DFT results

PBEsol predicts that YAu3As2 in C2/m has an avg. NN distance at the Y site (12 neighbors) of 3.128 Å.